Within PBEsol on rescaled r2SCAN geometries, cleavage through a sheet of Cd on Mo sites in the (100) plane of Mo (space group Im$\bar{3}$m, #229) (2.52 Cd per nm² or 1 per 4 primitive cells of the plane, neutral cell, cut between atomic planes 1.58 Å apart) (remark: not checked against measurements; may be of another magnetic state) is found to have a change in rigid work of separation per Cd atom relative to the pure crystal of -2.81 eV, a σ$_{max}$ of the rigid traction–separation curve (estimated at the r²SCAN peak position) of 36.6 GPa and an estimated change in peak cohesive stress (σ$_{max}$ − σ$_{max}$,pure)/σ$_{max}$,pure at the r2SCAN peak-traction opening of -13.2 %.